DFT results

Task: estimate the r2SCAN+rVV10 result for Sr2FeCuO4 (C2/m, #12) (SL with (m, n) = (2, 2)) (remark: not the ground state).
Answer: net spin moment 0.4 μB per atom

Task: estimate the DFT (PBEsol) result for ZrPdPtGe2 (I-4m2, #119).
Answer: optical reflectance for 589 nm light 51.68 %, optical constant n at 589 nm 3.107, extinction coefficient at 589 nm 2.975, optical constant n at 193 nm 1.915 and extinction coefficient at 193 nm 2.112